Calculated properties

Compound  Case  Functional  Shortest Cl-Ni distance from the solute [angstrom]  Shortest Cl-Al distance from the solute [angstrom]  Volume of the Voronoi polyhedron around the Cl solute [Å^3]
Cl substituting for Ni at the Σ3 (112)[1-10] symmetric tilt grain boundary in NiAl with the CsCl structure  energetically preferred site, 0.80 nm² of boundary area per solute atom  DFT-r2SCAN  2.20  2.44  13.7